A surface O atom (bonded to H and 2 Al; accepting an H bond from O, donating an H bond to F; 2.4 Å below the adsorbate-free surface's top heavy atom) beside reacted MoF6 (split into F5MoO (with O from the slab, with no bond to the surface) and F (on Al)) on amorphous Al2O3 with a surface OH density of 7.2 nm⁻² (adsorbed at a surface density of 0.90 × 10¹⁴ per cm²) was studied in PBEsol ΔSCF on r2SCAN+rVV10 geometries (remark: its lab check passed, but had no case like this; one small patch, and a learned potential made the glass; the surface is metastable, as it has a lower form; includes a rearrangement of the slab; other products may be lower), where its O 1s core-level binding energy (CLBE, from the surface's pre-adsorption vacuum level, aligned to one measured peak) equals 538.51 eV and its O 1s binding energy shift relative to the substrate peak equals 2.47 eV.
Within r2SCAN ΔSCF on r2SCAN+rVV10 geometries, a surface O atom (bonded to 3 Hf, and to O of the adsorbate; 1.3 Å below the adsorbate-free surface's top heavy atom) beside adsorbed atomic O on hydroxylated (-111) surface of monoclinic HfO2 with 2.3 terminal and 2.3 bridging OH groups per nm² (adsorbed at a surface density of 0.76 × 10¹⁴ per cm²) (remark: its lab check passed, but had no case like this; less sure, as electrons probably drifted into a level that the hole pulls down) is found to have an O 1s core-level binding energy (CLBE, from the surface's pre-adsorption vacuum level, aligned to one measured peak) of 537.59 eV, an O 1s binding energy shift relative to the substrate peak of 2.39 eV and a relaxation contribution to the O 1s chemical shift with respect to the substrate peak of 0.36 eV.